Calculated properties

| compound | case | functional | remark | shortest bond length Ta-N [Å] | longest bond length Ta-N [Å] | shortest bond length Ta-Cl (to the adsorbate) [Å] | longest bond length Ta-Cl (to the adsorbate) [Å] |
|---|---|---|---|---|---|---|---|
| bare θ-TaN(0001), ending in Ta | surface Ta atom (bonded to 3 N, and to 2 Cl of the adsorbate; level with the adsorbate-free surface's top heavy atom) beside reacted MoO2Cl2 (split into ClMo (on Ta), 2 × O (on Ta) and Cl (on Ta)), coverage 1.12 per nm² | r2SCAN+rVV10 | the surface is metastable, as it has a lower form; other products may be lower | 2.24 | 2.26 | 2.54 | 2.62 |